Simulation summary

monoclinic Al5InP6(010) surface (No. 8), 5.9 Å film | PBE | ionisation energy 5.64 eV
orthorhombic Nb3VO8 (No. 71) | r2SCAN | ΔH_f -2.86 eV per atom
monoclinic TiMo2VTe8 (No. 6), 2D slab, 1 layer | LDA | ΔH_f -0.29 eV per atom
CaCd2Sb2 (P-3m1), (10-11) surface, 14.2 Å film | optB86b-vdW | E_vac − E_CBM 4.06 eV
BN (P-6m2), sheet, 4 layers | rev-vdW-DF2 | cleavage energy 0.39 J/m^2
triclinic PdBiSb(001) surface (No. 2), 6.3 Å film | PBE | mean density of states in a window of roughly ±0.2 eV centred on E_F 0.506 states/eV per atom
MoGeSi (I4mm), (110) surface, 11.5 Å film | WC (remark: doubtful: it includes the strain energy of another functional's geometry) | surface energy 2.16 J/m^2
cubic Si4GeC3 (No. 215) | PBE | mixing energy relative to SiC and SiGe in the F-43m structure 402.8 meV per atom
FeB-type titanium monosilicide(010) surface, 3.6 Å film | LDA (remark: doubtful: it includes the strain energy of another functional's geometry) | surface energy 2.42 J/m^2
monoclinic AlB3N2P2 (No. 11) | r2SCAN+D3(BJ) | volumetric mass density 2.349 g/cc | mean distance to the closest neighbouring atom 1.712 Å | a 5.030 Å | cell length b 2.978 Å | unit cell dimension c 14.18 Å | conventional unit cell angle β 96.10 °
ordered Sn0.5Ge0.5Se0.25S1.75, 2D slab | PBEsol (remark: doubtful) | ionisation energy 6.40 eV
monoclinic BiSbSe2I2 (No. 11) | PBE+D3(BJ) | mean interlayer distance 6.671 Å